First-principles data

Compound & Symmetry & System & Theory & Calculated band-gap energy [eV] & lab value \\
\hline
Cd2 La1 P3 Zn1 & Cmcm & - & hybrid DFT (HSE06) & 1.33 & - \\
Al3 Cu5 Ga2 O10 & R$\bar{3}$m & - & DD-r²SCANH with spin-orbit coupling & 3.37 & - \\
CsI2Cl5 & P21 & - & r²SCAN+rVV10 & 2.30 & - \\
Al1 As4 Ga3 & I$\bar{4}$2m & - & DD-r²SCANH with spin-orbit coupling & 1.77 & Ga0.75Al0.25As (alloy, F-43m): band gap = 1.81 eV (film, 300 K, direct, reflectivity) \\
Mg2Ta2V2O9 & P-3c1 & - & hybrid DFT (HSE06) & 2.48 & - \\
Cd2 Ge1 P4 Si1 & I$\bar{4}$ & start: r²SCAN & GW (G₀W₀@r²SCAN) & 2.16 & - \\
La1 Pd1 & Pm$\bar{3}$m & - & DFT (r2SCAN) & 0.00 & - \\
thortveitite-type Mg2As2O7 & C2/m & - & hybrid DFT (HSE06) & 5.58 & - \\